An interstitial helium atom at a (110)-oriented antiphase boundary in aluminium arsenide (AlAs) in F-43m, #216 (after a lateral shift from the ideal structure, charge state 0) was studied in r2SCAN, where its distance between helium and its closest atom at the energetically most favorable site in the fault equals 2.453 Å, its shortest bond length of He in the bulk-like region away from the fault equals 2.506 Å and its relaxation volume far from the fault equals 3.9 Å3.